With SG4, we obtain for CuSiP2 (Ima2) a density of states N(E) averaged over approximately E$_F$ ± 0.4 eV of 0.303 states/eV per atom.
With DFT-r2SCAN, we obtain for In2Al6N5As3 (P3m1) a density of states N(E) averaged over approximately E$_F$ ± 0.4 eV of 0.141 states/eV per atom.
Calculations on Mg3HfTi2Ag6 (Cmmm) with AM05 yield a density of states N(E) averaged over approximately E$_F$ ± 0.4 eV of 0.778 states/eV per atom, a spin polarisation near the Fermi level of 3.07 % and a highest spin magnetic moment among all atomic sites of 0.695 μ_B.
With DFT (LDA), we obtain for Sc$_2$HfZr$_2$Co$_2$ (P1, #1) a density of states N(E) averaged over approximately E$_F$ ± 0.4 eV of 1.167 states/eV per atom.
Calculations on Ti$_4$CoCu$_8$Al$_3$ (P4/mmm, #123) (8 GPa) with DFT-PBEsol yield a density of states N(E) averaged over approximately E$_F$ ± 0.4 eV of 0.772 states/eV per atom, a spin polarisation near the Fermi level of -10.89 % and a highest spin magnetic moment among all atomic sites of 1.203 μ_B.
With BEEF-vdW, we obtain for GaAl$_5$N$_5$Sb (P3m1, #156) (biaxially strained by +2.25% in the (0001) plane) a density of states N(E) averaged over approximately E$_F$ ± 0.4 eV of 0.103 states/eV per atom.
With DFT-r2SCAN, we obtain for FeCoPd$_4$Si$_{10}$ (C2/m, #12) a density of states N(E) averaged over approximately E$_F$ ± 0.4 eV of 0.398 states/eV per atom, a spin polarisation near the Fermi level of 2.53 % and a highest spin magnetic moment among all atomic sites of 1.379 μ_B.
Calculations on Ti2Mn2Ir2GaSi (C222) (spins up-up-down) with BLYP yield a density of states N(E) averaged over approximately E$_F$ ± 0.4 eV of 0.850 states/eV per atom and a highest spin magnetic moment among all atomic sites of 0.022 μ_B.
With AM05, we obtain for Nb3Si5C8 (P3m1) (at 9 GPa) a density of states N(E) averaged over approximately E$_F$ ± 0.4 eV of 0.348 states/eV per atom.
Calculations on MgAg$_2$TeSe$_4$ (Imma, #74) (biaxially strained by +0.5% in the (010) plane) with TM yield a density of states N(E) averaged over approximately E$_F$ ± 0.4 eV of 0.309 states/eV per atom.
Calculations on UAuSb$_2$ (P4/nmm, #129) (biaxially strained by +3% in the (001) plane) with DFT-r2SCAN yield a density of states N(E) averaged over approximately E$_F$ ± 0.4 eV of 0.815 states/eV per atom and a highest spin magnetic moment among all atomic sites of 2.465 μ_B.
With DFT-r2SCAN, we obtain for MgFe$_2$Pd$_9$ (I4/mmm, #139) (I4/mmm ordering, 67% unlike pairs) a density of states N(E) averaged over approximately E$_F$ ± 0.4 eV of 0.701 states/eV per atom, a spin polarisation near the Fermi level of -29.17 %, a highest spin magnetic moment among all atomic sites of 3.587 μ_B and an E − E(P4/mmm ordering) of 2.154 meV atom⁻¹.
With BEEF-vdW, we obtain for TaWV$_2$S$_8$ (Pmm2, #25) (FM) a density of states N(E) averaged over approximately E$_F$ ± 0.4 eV of 0.436 states/eV per atom, a spin polarisation near the Fermi level of -10.76 % and a highest spin magnetic moment among all atomic sites of 1.102 μ_B.
Calculations on Cu2HgSnS4 (Aem2) with DFT-r2SCAN yield a density of states N(E) averaged over approximately E$_F$ ± 0.4 eV of 0.188 states/eV per atom.
With SOGGA, we obtain for BaAu$_2$ (Cmmm, #65) a density of states N(E) averaged over approximately E$_F$ ± 0.4 eV of 0.393 states/eV per atom.
Calculations on NiPtAl$_{12}$ (P$\bar{1}$, #2) with DFT-r2SCAN yield a density of states N(E) averaged over approximately E$_F$ ± 0.4 eV of 0.326 states/eV per atom.
With DFT-r2SCAN, we obtain for Sn$_{13}$C (Imm2, #44) a density of states N(E) averaged over approximately E$_F$ ± 0.4 eV of 0.159 states/eV per atom.
With MS1, we obtain for 9R-BaRuO$_3$ (biaxially strained by -2% in the (0001) plane) a density of states N(E) averaged over approximately E$_F$ ± 0.4 eV of 0.567 states/eV per atom.
Calculations on Sr$_6$TaO$_8$ (Fm$\bar{3}$m, #225) (biaxially strained by -3% in the (001) plane) with WC yield a density of states N(E) averaged over approximately E$_F$ ± 0.4 eV of 0.306 states/eV per atom.
Calculations on Ge$_3$Sn$_8$C (P3m1, #156) (biaxially strained by -3% in the (0001) plane) with rMS-RPBEl yield a density of states N(E) averaged over approximately E$_F$ ± 0.4 eV of 0.189 states/eV per atom.
Calculations on Ir$_2$CoPdSi$_2$ (P3m1, #156) with vdW-DF-C09 yield a density of states N(E) averaged over approximately E$_F$ ± 0.4 eV of 0.680 states/eV per atom, a spin polarisation near the Fermi level of -27.31 % and a highest spin magnetic moment among all atomic sites of 1.121 μ_B.
Calculations on NbSTe (F$\bar{4}$3m, #216) (lattice fixed to that of PtSTe) with DFT-HSE06 yield a density of states N(E) averaged over approximately E$_F$ ± 0.4 eV of 0.495 states/eV per atom, an elastic tensor component C$_{11}$ of -20.01 GPa, an elastic tensor component C$_{12}$ of 73.80 GPa and an elastic tensor component C$_{44}$ of -76.44 GPa.
Calculations on Hf$_2$MoCo$_6$Al$_3$ (P4/mmm, #123) (biaxially strained by +3.6% in the (001) plane) with DFT-PBEsol yield a density of states N(E) averaged over approximately E$_F$ ± 0.4 eV of 0.742 states/eV per atom, a spin polarisation near the Fermi level of 1.41 %, a highest spin magnetic moment among all atomic sites of 1.089 μ_B and a mean in-plane normal stress in the tension-positive convention of 8.606 GPa.
With r2SCAN+SOC, we obtain for TaW$_2$Mo$_{13}$ (P4/mmm, #123) (remark: doubtful) a density of states N(E) averaged over approximately E$_F$ ± 0.4 eV of 0.531 states/eV per atom.